DFT results

polar orthorhombic HfO2 (space group Pca2_1), tantalum replacing hafnium, net magnetization 0 μB (q = +1), 1 μB (q = 0) by DFT-HSE06 (remark: such values missed their lab check) → luminescence band width at 0 K for capture of a hole by the defect with charge 0 0.54 eV
diamond cubic Si (space group Fd-3m), Mg on Si's site, net spin 3 μB at charge +1 and 2 μB at charge 0 by DFT-r2SCAN (remark: the spin is unsure; one charge would lose its carrier to a band; such values missed their lab check) → emission bandwidth at 0 K for electron capture by a center of charge +1 0.09 eV
alpha-GaN, silver interstitial, net magnetization 1 μB (q = +2), 0 μB (q = +1) by DFT-HSE06 (remark: such values missed their lab check) → emission bandwidth at 0 K for electron capture by a center of charge +2 0.35 eV
beta-Si3N4 (space group P63/m), N on Si's site, net spin 1 μB at charge 0 and 0 μB at charge -1, in a metastable form at charge 0 by DFT-HSE06 (remark: such values missed their lab check) → emission bandwidth at 0 K for electron capture by a center of charge 0 0.67 eV, luminescence band width at 0 K for capture of a hole by the defect with charge -1 0.59 eV